Within rev-vdW-DF2, a single tantalum solute atom on a substitutional site 2.3 Å below the (111) surface of palladium is found to have a Ta height above the topmost atoms of the clean surface of -2.18 Å, a Δr(Ta) relative to the lattice site of 0.09 Å, a r(Ta–nearest Pd) of 2.70 Å, a Bader charge on Ta of 1.60 e and a max. host atom displacement of 0.04 Å.
Within rev-vdW-DF2, Ta in place of one Al atom 4.0 Å below the Al-terminated Al3Ta(110) surface is found to have a Ta height above the topmost atoms of the clean surface of -3.90 Å, a Δr(Ta) relative to the lattice site of 0.07 Å, a shortest distance from the Ta atom to another Ta atom of 2.77 Å, a r(Ta–nearest Al) of 2.84 Å, a Bader charge on Ta of -0.16 e and a max. host atom displacement of 0.14 Å.
Al/Ni-terminated NiAl(110) with one Ni atom 4.2 Å below the surface replaced by Ta was studied in rev-vdW-DF2, where its Ta height above the topmost atoms of the clean surface equals -4.04 Å, its Δr(Ta) relative to the lattice site equals 0.12 Å, its r(Ta–nearest Al) equals 2.61 Å, its r(Ta–nearest Ni) equals 2.79 Å, its Bader charge on Ta equals -1.11 e and its max. host atom displacement equals 0.26 Å.
Within rev-vdW-DF2, Ta in place of one Si atom in the top plane of the Si-terminated TaSi2(10-12) surface is found to have a Ta height above the topmost atoms of the clean surface of 0.29 Å, a Δr(Ta) relative to the lattice site of 0.70 Å, a r(Ta–nearest Si) of 2.53 Å, a shortest distance from the Ta atom to another Ta atom of 2.63 Å, a Bader charge on Ta of 0.30 e and a max. host atom displacement of 0.19 Å.